Simulation summary

Within DFT-r2SCAN, the point defect P_N (site 2 of 2) in hexagonal Ta₅CN₄ [P-6m2] (on 1 of 16 sublattice sites) is found to have a density of states within about 0.4 eV of the Fermi energy of 0.296 states/eV per atom.
The point defect In_Al in tetragonal Al₂CuAgS₄ [I-42m] (on 1 of 8 sublattice sites) was studied in MACE-MPA-0 (machine-learned potential), where its substitution energy E_sub equals 1.20 eV.
The point defect Zr_Ti (site 1 of 2) in rhombohedral MoTi₄C₅ [R-3m] (with 25% zirconium) was studied in OFR2, where its density of states within about 0.4 eV of the Fermi energy equals 0.275 states/eV per atom.
monoclinic FeCa₂SbO₆ [P2₁/c] was studied in DFT-PBEsol (remark: not the ground state), where its largest single-site spin moment (m_max) equals 3.892 Bohr magnetons.